DFT results

According to PBEsol, ilmenite-type cadmium metastannate (-1.5% uniaxial deformation along [11-20]) (remark: without LO-TO splitting) has a highest Γ-point phonon frequency of 601 cm-1. At the PET-OMat-S (machine-learned potential) level, YInSc₂Te₂ in P4mm (+1.6% (001) biaxial strain) (remark: without LO-TO splitting) shows a highest Γ-point phonon frequency of 234 cm-1. According to HSE06, NiPbO₃ in R-3 (remark: doubtful: it relaxed to a cell whose proportions differ from the given one's by over 8%; without LO-TO splitting) has a highest Γ-point phonon frequency of 718 cm-1. At the MACE-MPA-0 (machine-learned potential) level, Pb2HfOS3 in Immm (remark: without LO-TO splitting) shows a highest Γ-point phonon frequency of 444 cm-1. At the HSE06 level, SrAg₂S₂ in I4₁/amd (+2% uniaxial deformation along [110]) (remark: without LO-TO splitting) shows a highest Γ-point phonon frequency of 340 cm-1. At the HSE06 level, YTl₂InCl₆ in R3 (remark: without LO-TO splitting) shows a highest Γ-point phonon frequency of 256 cm-1. According to r2SCAN, Nb₅Ni in P4/mmm (remark: without LO-TO splitting) has a highest Γ-point phonon frequency of 228 cm-1. According to r2SCAN, Sr₂Pb₄Te₅S in C2/m (remark: without LO-TO splitting) has a highest Γ-point phonon frequency of 196 cm-1.